DFT results

[HSE12s] CoPt3 (Pm-3m), Ni substituting for Pt, 1 in 24: density of states N(E) averaged over approximately EF ± 0.4 eV = 0.499 states/eV per atom, spin polarization P close to the Fermi level = -11.73 %, max. atomic spin moment ms = 2.668 Bohr magnetons
[HSE06 hybrid DFT] hexagonal Nb5Si4 (No. 193): density of states N(E) averaged over approximately EF ± 0.4 eV = 0.412 states/eV per atom
[r²SCAN+rVV10] SrCr2As2 (I4/mmm), neutral Sr vacancy, 25-atom cell (remark: not the ground state): density of states N(E) averaged over approximately EF ± 0.4 eV = 0.526 states/eV per atom, spin polarization P close to the Fermi level = -10.70 %, net μ_spin per cell = 29.31 Bohr magnetons, max. atomic spin moment ms = 2.881 Bohr magnetons
[r2SCAN meta-GGA] Mg12AuIn3 (P4/mmm), Pb substituting for In (site 1 of 2), 1 in 6: density of states N(E) averaged over approximately EF ± 0.4 eV = 0.392 states/eV per atom
[r2SCAN meta-GGA] monoclinic NbW3S8 (No. 6): density of states N(E) averaged over approximately EF ± 0.4 eV = 0.262 states/eV per atom
[r2SCAN meta-GGA] monoclinic Ga3AlN3As (No. 8), neutral fluorine interstitial defect, 32 atoms/cell: density of states N(E) averaged over approximately EF ± 0.4 eV = 0.051 states/eV per atom
[DFT (PBEsol)] tetragonal SrAl12 (No. 139): density of states N(E) averaged over approximately EF ± 0.4 eV = 0.427 states/eV per atom
[r²SCAN+rVV10] Mg3NiIn3Ge2 (P31m), neutral Ge-on-Mg antisite, 27-atom cell: density of states N(E) averaged over approximately EF ± 0.4 eV = 0.259 states/eV per atom
[rVV10] orthorhombic Ta2NbMoSe8 (No. 44), neutral native tantalum interstitial, 24 atoms/cell (remark: doubtful: the cells may differ in a second way, such as a distortion that only some of them made, so their differences needn't come from the stated change): density of states N(E) averaged over approximately EF ± 0.4 eV = 0.475 states/eV per atom
[DFT (PBEsol)] rhombohedral La8P3NS3 (No. 166), chlorine dopant on a sulfur site, 1 out of 6: density of states N(E) averaged over approximately EF ± 0.4 eV = 0.611 states/eV per atom
[vdW-DF2] rhombohedral Sc8P3S4O (No. 166), arsenic dopant on a phosphorus site, 1 out of 6: density of states N(E) averaged over approximately EF ± 0.4 eV = 0.448 states/eV per atom
[mBEEF] orthorhombic Cr4FeIr4 (No. 44): density of states N(E) averaged over approximately EF ± 0.4 eV = 1.177 states/eV per atom